{"formula": "AlRhF6", "sg": "R-3", "xc": "r²SCAN", "compression modulus [GPa]": 55}
{"formula": "Rb2AuHCl6", "sg": "I4/mmm", "xc": "r2SCAN+rVV10", "dNN(H–Cl) [Å]": 1.56, "dNN(Au–Cl) [Å]": 2.30, "dNN(Rb–Cl) [Å]": 3.53}
{"formula": "FeNiGe", "sg": "P21/m", "xc": "r²SCAN", "(ρλ)_max (worst transport axis) [×10⁻¹⁶ Ω m²]": 19.5, "degree of transport spin polarisation [%]": 49}
{"formula": "Y8Ni2S", "sg": "C2/m", "xc": "r²SCAN", "ωp [eV]": 1.74, "rms electron group velocity at EF [×10⁵ m/s]": 2.06, "product of resistivity and mean free path [×10⁻¹⁶ Ω m²]": 36.6, "minimum plasma frequency [eV]": 1.13, "Drude plasma energy (maximum over directions) [eV]": 2.42, "resistivity × MFP along the best axis [×10⁻¹⁶ Ω m²]": 20.5}